First-principles data

PbAs (C2/m), -4.5% uniaxial strain along [001] by r2SCAN+rVV10 → longest distance from As to its first shell of neighbours 2.420 Å, mean transverse strain 1.228 %
AuAsS (Pca21), +1.5% biaxial strain in the (001) plane by HSE06+D3 → longest distance from As to its first shell of neighbours 2.476 Å, strain normal to the (001) plane -0.461 %
Nb3TaAsP3 (Cm, monoclinic), pressure: 5 GPa by r2SCAN meta-GGA → longest distance from As to its first shell of neighbours 2.589 Å, change in volume -2.447 %
AlGa5N2As4 (Cm, monoclinic), -3% uniaxial strain parallel to [001] by r2SCAN meta-GGA → longest distance from As to its first shell of neighbours 2.468 Å, mean transverse strain 0.791 %
Mg4SiGe3P2As6 (P1, triclinic), -0.75% uniaxial strain parallel to [001] by r2SCAN meta-GGA → longest distance from As to its first shell of neighbours 2.627 Å, mean transverse strain 0.253 %
C7H3F2As (P21/m), at 2 GPa by HSE06+D3 → longest distance from As to its first shell of neighbours 1.653 Å, change in volume -15.50 %